La2O2Te (space group P-3m1, no. 164) / DFT-HSE06 / lowest zone-center optical phonon frequency (negative if imaginary): 100.5 cm^-1
ordered Sc0.5Al0.5N (space group R3m, no. 160), pressurized to 12 GPa / DFT-PBEsol / lowest zone-center optical phonon frequency (negative if imaginary): 147.3 cm^-1 / average lattice thermal conductivity at 300 K: 76.34 W/mK / 300 K lattice thermal conductivity (LTC) transverse to the c axis: 93.08 W/mK / c-axis κ_lat at 300 K: 42.84 W/mK / directionally averaged lattice thermal conductivity at 300 K without isotope scattering: 76.39 W/mK